LiCa2SiN3 (C2/m) | DD-r2SCANH | calculated band gap 4.42 eV
CsZnF3 (P6_3/mmc) | HSE06 hybrid DFT | calculated band gap 7.28 eV
RbAgSe (Cmcm) | DD-RSH-CAM with spin-orbit coupling | calculated band gap 3.36 eV
BaAu2O4 (I4_1/a) | DD-r2SCANH with spin-orbit coupling | calculated band gap 3.26 eV
BaAc2Te3S3 (Pmmn) | r2SCAN+rVV10 | calculated band gap 0.00 eV
K2YScO4 (C2/m) | r2SCANh | calculated band gap 5.15 eV
KScS2 (R-3m) | r2SCAN meta-GGA | calculated band gap 2.15 eV
Pt2SeS3 (R-3m) | HSE06 with spin-orbit coupling | calculated band gap 1.44 eV
HfSiO4 (I41/amd) | HSE06 hybrid DFT | calculated band gap 7.24 eV [experiment: HfSiO4 (amorphous): band gap 6.0 eV]
TiMoRu2As2 (P-4m2) | r2SCAN meta-GGA | calculated band gap 0.00 eV
K3NbWO7 (Cmc2_1) | HSE06 hybrid DFT | calculated band gap 3.19 eV
TlSeCN (Pbcm) | r2SCAN+rVV10 | calculated band gap 2.08 eV